## Mg2ZrTi, (110)-oriented film, t ≈ 8 Å, outermost Mg atoms replaced with Ag
r2SCAN results
remark: doubtful: the cells may be in different spin or electronic states, so their differences needn't come from the stated change
workfunction: 3.52 eV

## Ta3Pd(100) slab (No. 65), 3.4 Å thick film
HSE12s results
workfunction: 4.32 eV

## PtN2 (platinum pernitride), (001)-oriented film, t ≈ 12 Å, outermost N atoms replaced with P
TM results
workfunction: 5.08 eV

## YbAu3(100) slab (No. 59), 7.4 Å thick film
BEEF-vdW results
workfunction: 4.27 eV

## Ta4GeSi, (101) film, about 8 Å thick
BEEF-vdW results
workfunction: 4.27 eV

## TiNiSi (P-62m), (10-10) surface, 10.5 Å film
HSE06 results
workfunction: 3.56 eV

## Rh3Ni (I4/mmm), (100) surface, 7.4 Å film
optPBE-vdW results
workfunction: 5.30 eV

## Ba2NiP (R3m), (11-20) surface, 4.1 Å film
PBEsol results
workfunction: 2.36 eV

## PtPd3Ag2, (001)-oriented film, ~8 Å thick, indexed on the ordered crystal's axes, outermost Ag replaced by Cd
HSE06 results
workfunction: 4.37 eV

## Mg6Pt2Ag (P-3m1), (10-10) surface, 15.9 Å film
r2SCAN+SOC results
workfunction: 3.42 eV

## CaNiPN, (100)-oriented film, ~7 Å thick, indexed on the ordered crystal's axes
WC results
workfunction: 2.82 eV

## HfNbTi2O8 (Cmmm), (100) surface, 9.9 Å film
AM05 results
remark: doubtful
workfunction: 4.25 eV

## V2Mo3Cr4(10-10) slab (No. 164), 7.3 Å thick film
PBEsol results
workfunction: 4.20 eV

## RuInO4(001) slab (No. 13), 10.4 Å thick film
PBEsol results
remark: not the ground state; doubtful
workfunction: 5.54 eV

## Ca2Pd2Au3(001) slab (No. 12), 6.4 Å thick film
PBEsol results
workfunction: 4.52 eV

## AgAu3Sn(010) slab (No. 15), 14.8 Å thick film
r2SCAN results
workfunction: 4.86 eV

## Cr5MnRh6(010) slab (No. 65), 16.9 Å thick film
PBEsol results
remark: not the ground state; doubtful
workfunction: 4.76 eV

## Hf3RhPd2Al3 (P-62m), (10-10) surface, 12.4 Å film
r2SCAN results
workfunction: 3.95 eV

## MgRhSi2(010) slab (No. 63), 13.4 Å thick film
HSE12s results
workfunction: 3.73 eV

## Co2Ni3Al2(110) slab (No. 12), 9.8 Å thick film
WC results
workfunction: 4.23 eV

## Ir3Pt(11-20) slab (No. 166), 4.1 Å thick film
LDA results
workfunction: 4.82 eV

## Ca2MgPt2, (100) film, about 9 Å thick, with Ba for the outermost Ca
HSE06 results
workfunction: 2.32 eV

## Ag3Sn, (100)-oriented film, ~9 Å thick ({11-20} of the parent hexagonal lattice), outermost Ag replaced by Cu
PBEsol results
workfunction: 4.39 eV

## Co2Si (dicobalt silicide) (No. 62), (110) surface plane, 5.8 Å thick film
HSE06 results
remark: doubtful
workfunction: 4.51 eV

## AuCu3Sn2Bi2(11-20) slab (No. 156), 10.7 Å thick film
EV93 results
workfunction: 3.75 eV

## ZrAu2 (I4/mmm), (100) surface, 8.9 Å film
PBEsol results
workfunction: 4.23 eV

## Ba2AgO4(001) slab (No. 139), 6.4 Å thick film
r2SCAN+rVV10 results
workfunction: 3.62 eV

## Hf2Si (dihafnium silicide) (No. 189), (10-10) surface plane, 18.8 Å thick film
vdW-DF2 results
workfunction: 3.52 eV

## CrRh2(0001) slab (No. 194), 6.4 Å thick film
HSE06 results
remark: doubtful: the k-mesh, or the interpolation on it, may be too coarse
workfunction: 4.81 eV

## NbPd3Zn2 (P4/mmm), (110) surface, 8.0 Å film
optPBE-vdW results
workfunction: 4.63 eV

## Ca6AgGa5 (Cmmm), (100) surface, 7.7 Å film
BEEF-vdW results
remark: doubtful: the cells may differ in a second way, such as a distortion that only some of them made, so their differences needn't come from the stated change
workfunction: 3.54 eV

## CoPdCuSn(11-20) slab (No. 156), 7.8 Å thick film
r2SCAN results
workfunction: 4.51 eV